Computed values

PBEsol on HSE06 geometries run on monoclinic HfO2 in P21/c, Nb on Hf's site next to Zr on Hf's site, charge -1, spin 1, about C1 symmetry finished: combined contribution of all hafnium atoms to the net spin magnetisation = 0.17 electrons, combined contribution of all niobium atoms to the net spin magnetisation = 1.30 electrons, combined contribution of all oxygen atoms to the net spin magnetisation = 0.48 electrons, combined contribution of all zirconium atoms to the net spin magnetisation = 0.04 electrons